Calculated properties

compound	space group	system	theory	γ_surf [J m⁻²]
Fe8Co	No. 139	(101) facet	r2SCAN	2.62
HfRhSn	No. 190	(10-10) facet	r2SCAN	1.61
Mg2HgZnSe4	No. 121	(110) facet	r2SCAN	0.41
Sb2OSe2	No. 12	(60-1) facet	r2SCAN+rVV10	0.31